First-principles data

r2SCAN predicts that K3AmSb2O6 (P-3m1) has a minimum antimony–oxygen bond distance d_min of 1.94 Å, a minimum americium–oxygen bond distance d_min of 2.33 Å and a minimum potassium–oxygen bond distance d_min of 2.87 Å.

r2SCAN+rVV10 predicts that C13H16N4O7 (P-1) has a minimum hydrogen–oxygen bond distance d_min of 0.97 Å, a minimum hydrogen–nitrogen bond distance d_min of 1.02 Å, a minimum carbon–hydrogen bond distance d_min of 1.07 Å, a minimum carbon–oxygen bond distance d_min of 1.22 Å and a minimum carbon–nitrogen bond distance d_min of 1.32 Å.

r2SCAN+U gives CsRbWF6 (P-31c) a volume of 23 Å³ per atom.

r2SCAN gives La2Sc (P-62m) a mean Bader basin volume V_Bader of La of 34.8 Å^3 and a mean Bader basin volume V_Bader of Sc of 29.3 Å^3.

r2SCAN predicts that SrRhPdSn2 (P4/nmm) (remark: metallic, and in good metals electrons carry most of the heat) has a K/μ of 2.55, a compressional wave velocity of 4.15 km s⁻¹, a shear-wave speed c_s of 2.11 km s⁻¹, a Debye velocity of 2.36 km s⁻¹, a Debye temperature T_D of 249 K and a glass limit of κ_lat of 0.58 W/(m·K).

r2SCAN gives TiMnAl6 (P4/mmm) an absolute value of the nuclear quadrupole coupling constant of manganese of 25.6 MHz and a highest ν_NQR(Mn) of 7.67 MHz.

r2SCAN+rVV10 predicts that C8H7N3O3S (P-1) has a mean Bader basin volume V_Bader of C of 7.9 Å^3, a mean Bader basin volume V_Bader of H of 6.2 Å^3, a mean Bader basin volume V_Bader of O of 16.1 Å^3, a mean Bader basin volume V_Bader of N of 13.6 Å^3 and a mean Bader basin volume V_Bader of S of 20.8 Å^3.

r2SCAN predicts that In2Sn7 (P-31m) has a distance between nearest tin atoms of 3.34 Å, a distance between nearest indium atoms of 3.36 Å and a minimum indium–tin bond distance d_min of 3.36 Å.

r2SCAN+rVV10 gives NaPmSe2 (R-3m) an electron DOS effective mass of 1.2 m_e, an effective density of states in the conduction band at room temperature of 3.5e+19 per cm³, a gap to the next-higher conduction band of 2.42 eV, a hole effective mass of 1.1 m_e, a hole DOS mass m_dh of 2.8 m_e and an effective density of states at the valence band edge at room temperature of 1.2e+20 per cm³.

r2SCAN predicts that TiVS3 (R-3) has a conduction-band effective mass parallel to the ab plane of 2.3 m_e and an electron effective mass along c of 1.5 m_e.

r2SCAN+rVV10 gives Mg4ZnO4(OH)2 (P-3m1) an E_f of -2.4 eV atom⁻¹.

r2SCAN gives Ni2RuIr2 (Immm) a N(E_F) of 1.21 per eV per atom.

r2SCAN gives Na2TlCdF8 (Pmmm) a Tl-6s N(E_F) per eV per Tl atom of 0.001, a Tl-6p N(E_F) per eV per Tl atom of 0.006, a Cd-4d N(E_F) per eV per Cd atom of 0.39 and a F-2p N(E_F) per eV per F atom of 0.76.

r2SCAN gives MgRhSn (P-62m) an absorption cross section per particle volume (C_abs/V) for a small sphere immersed in water, 400 to 700 nm of 23 μm²/μm³ and an absorption cross section per particle volume (C_abs/V) for a small sphere immersed in water, 700 to 1350 nm of 5.8 μm²/μm³.

r2SCAN predicts that HfMnSi (P4/nmm) has a Hf-5d N(E_F) per eV per Hf atom of 0.64, a Mn-3d N(E_F) per eV per Mn atom of 0.70 and a Si-3p N(E_F) per eV per Si atom of 0.11.

r2SCAN+rVV10 gives Sr6CuBi2 (P-62m) a n(Cu 3d) per atom summed over filled states of 9.9, an occupied Cu 3d band center relative to the Fermi level of -2.45 eV, a n(Bi 6s) per atom summed over filled states of 1.9, an occupied Bi 6s band center relative to the Fermi level of -10.79 eV, a n(Bi 6p) per atom summed over filled states of 5.0 and an occupied Bi 6p band center relative to the Fermi level of -2.31 eV.

r2SCAN gives Cu2Ni3Se8 (C2/m) a Re(ε) at 633 nm of -5.3 and an imaginary dielectric function ε_2(633 nm) of 20.

r2SCAN predicts that creedite (Ca3Al2(SO4)(OH)2F8·2H2O) has an electron DOS effective mass of 0.56 m_e, an effective density of states in the conduction band at room temperature of 1.1e+19 per cm³, a gap to the next-higher conduction band of 1.24 eV, a hole DOS mass m_dh of 24 m_e, an effective density of states at the valence band edge at room temperature of 2.9e+21 per cm³ and an E(VB) − E(VB−1) of 0.00 eV.

r2SCAN+rVV10 gives Bi3S4Cl (C2/m) a calculated band-gap energy of 0.8 eV.

r2SCAN gives Nb2Ni2GeSi (Pmc21) a n(Nb 4d) per atom summed over filled states of 4.4, an occupied Nb 4d band center relative to the Fermi level of -2.68 eV, a n(Ni 3d) per atom summed over filled states of 8.8, an occupied Ni 3d band center relative to the Fermi level of -2.46 eV, a n(Ge 4s) per atom summed over filled states of 1.3 and an occupied Ge 4s band center relative to the Fermi level of -9.93 eV.

HSE06 gives La3In5O12 (Ia-3d) a calculated band-gap energy of 3.7 eV.

r2SCAN predicts that Na4TlRh3O8 (R-3m) has an effective mass of electrons of 1.40 m_e.

r2SCAN gives Ac2AsH2Cl (P-3m1) a H-site V_zz of -0.30 ×10²¹ V/m², an EFG asymmetry parameter η at the H site of 0.00, an absolute value of the nuclear quadrupole coupling constant of hydrogen of 0.020 MHz, a highest ν_NQR(H) of 0.015 MHz, a Cl-site V_zz of 1.24 ×10²¹ V/m² and an EFG asymmetry parameter η at the Cl site of 0.00.

r2SCAN+rVV10 predicts that Rb2CoMnS4 (Fddd) has a Drude plasma frequency of 0.28 eV, a √⟨v_F²⟩ of 0.89 ×10⁵ m/s, a λ × ρ_0 of 634 ×10⁻¹⁶ Ω m², a lowest plasma frequency ω_p of 0.18 eV, a maximum plasma frequency of 0.39 eV and a product of bulk resistivity and mean free path (ρ_0λ) along the optimal axis of 366 ×10⁻¹⁶ Ω m².